Simulation summary

| Formula | Space group | Functional | μ0H_a (r2SCAN, self-consistent) [T] | Self-consistent magnetic hardness factor κ at the r2SCAN level | (BH)max upper limit (r2SCAN, self-consistent) [kJ/m³] | r2SCAN saturation magnetization μ_0M_s [T] |
|---|---|---|---|---|---|---|
| Fe3Pd2Pt | Cmmm | r2SCAN | 3.4 | 1.07 | 443 | 1.49 |
| La2Fe11Ir6 | R-3m | r2SCAN | -3.0 | 0.00 | 0 | 1.38 |
| Fe5CoGaGe | P4/mmm, tetragonal | r2SCAN | -0.2 | 0.00 | 0 | 1.77 |
| Y4Co19Ir | Amm2, orthorhombic | r2SCAN | 9.2 | 2.05 | 236 | 1.09 |